Calculated properties

formula & functional & result \\
\hline
interface of In₀.₃₁₂₅Ga₀.₆₈₇₅As₀.₃₁₂₅Sb₀.₆₈₇₅ with AlSb, strained to GaSb (001) & HSE06 with spin–orbit coupling & band offset VBM(first layer) − VBM(second layer) 0.333 eV; calculated band gap of the second layer 1.46 eV \\
interface of PbTiO₃ with CaHfO₃, strained to Ba₀.₅Pb₀.₅TiO₃ (001) & a dielectric-dependent hybrid with spin–orbit coupling & band offset VBM(first layer) − VBM(second layer) 1.45 eV; calculated band gap of the first layer 2.42 eV; calculated band gap of the second layer 6.72 eV \\